crystal  system  method  remark  initial-state O 1s binding-energy shift (relative to its element's mean in the defect-free film) [eV]  initial-state O 1s binding-energy shift (relative to the same atom without the defect) [eV]
InGaZnO4 with an amorphous structure  O atom (bonded to 1 In, 1 Ga and 2 Zn; 2.42 Å from the defect) at an O vacancy holding one H (charge -1; as H on metal; the missing O was bonded to 2 In and 1 Zn; nearest metals In at 2.0 Å, In at 2.1 Å, Zn at 2.4 Å, Ga at 2.8 Å and Ga at 2.9 Å)  r2SCAN meta-GGA  not checked against measurements; a learned potential made the glass; metals trap two of the electrons, and in HSE06 such forms are almost never as stable as charge +1; without the cell's charged background, about 0.2 eV higher per unit of positive charge; with the core hole its sign may differ  0.31  0.30